{"formula": "hexagonal tantalum diboride (TaB2)", "sg": "P6/mmm", "case": "rhodium diffusion by exchange with a vacancy, on the Ta sublattice, in a pair with one Ta vacancy", "xc": "PBEsol on r²SCAN geometries", "remark": "not checked against measurements", "solute–vacancy binding enthalpy at 0 K (positive when the pair is bound) [eV]": -0.03}
{"formula": "cubic hafnium(IV) carbide (HfC)", "sg": "Fm-3m", "case": "indium diffusion by exchange with a vacancy, on the C sublattice, in a pair with one C vacancy", "xc": "PBEsol on r²SCAN geometries", "remark": "not checked against measurements", "solute–vacancy binding enthalpy at 0 K (positive when the pair is bound) [eV]": 0.10}